* Ca2Fe2Cu in Immm: DFT-HSE06 (remark: not the ground state; doubtful: it relaxed to a cell whose proportions differ from the given one's by over 8%) mean density of states in a window of roughly ±0.2 eV centred on E$_{F}$ 0.469 states/eV per atom, spin polarisation in the vicinity of the Fermi level -22.29 %, maximum local spin moment 3.312 Bohr magnetons
* rhombohedral V$_{5}$Al$_{2}$C$_{3}$ in #166: DFT-PBEsol mean density of states in a window of roughly ±0.2 eV centred on E$_{F}$ 0.506 states/eV per atom
* Cd2GeSiAs4 in I-42m: DFT (LDA) mean density of states in a window of roughly ±0.2 eV centred on E$_{F}$ 0.216 states/eV per atom
* Nb6NiBi2 in P-62m: DFT (LDA) mean density of states in a window of roughly ±0.2 eV centred on E$_{F}$ 0.912 states/eV per atom
* orthorhombic NiCuAl$_{2}$ in #67: DFT-r2SCAN mean density of states in a window of roughly ±0.2 eV centred on E$_{F}$ 0.294 states/eV per atom
* orthorhombic KCaNb$_{2}$O$_{6}$ in #65, +4.5% shear, axes [010] and [001]: DFT-PBEsol mean density of states in a window of roughly ±0.2 eV centred on E$_{F}$ 0.176 states/eV per atom, total energy per atom referenced to zero strain 5.941 meV/atom, shear stress 3.442 GPa
* TiSn2Te6 in R-3: r²SCAN+D3(BJ) mean density of states in a window of roughly ±0.2 eV centred on E$_{F}$ 0.674 states/eV per atom
* rhombohedral CdRhCl$_{6}$ in #148: DFT-r2SCAN mean density of states in a window of roughly ±0.2 eV centred on E$_{F}$ 0.762 states/eV per atom
* Pt3Ag5 in Cmmm, +6.75% shear strain between [100] and [010]: DFT-PBEsol mean density of states in a window of roughly ±0.2 eV centred on E$_{F}$ 0.471 states/eV per atom, total energy per atom referenced to zero strain 14.44 meV/atom, shear stress 4.471 GPa
* orthorhombic ZrRu$_{3}$N$_{4}$ in #65: revTPSS mean density of states in a window of roughly ±0.2 eV centred on E$_{F}$ 0.853 states/eV per atom
* cubic Cr$_{3}$Co in #223, [001] axis strained uniaxially by +1.6%: DFT-PBEsol mean density of states in a window of roughly ±0.2 eV centred on E$_{F}$ 1.446 states/eV per atom, spin polarisation in the vicinity of the Fermi level -9.37 %, maximum local spin moment 0.694 Bohr magnetons, magnetocrystalline anisotropy per atom (positive favours an easy axis over an easy plane) -0.006 meV/atom, MAE per unit volume (positive for easy-axis anisotropy) -0.090 MJ/m³, orbital magnetic moment of the most magnetic element 0.036 Bohr magnetons
* orthorhombic V$_{4}$Al in #69: vdW-DF2 mean density of states in a window of roughly ±0.2 eV centred on E$_{F}$ 1.411 states/eV per atom